atomic Si on the stepped Rh(211) surface (1.4 × 10¹⁴ Si atoms/cm², lowest-energy position) was studied in rev-vdW-DF2, where its wavenumber ν̃ of the lowest of three localised silicon vibrations in a static lattice equals 227 cm^-1, its median of the three silicon vibration frequencies in the rigid-lattice approximation equals 240 cm^-1 and its Si vib. freq. (fixed host, max. of 3 modes) equals 295 cm^-1.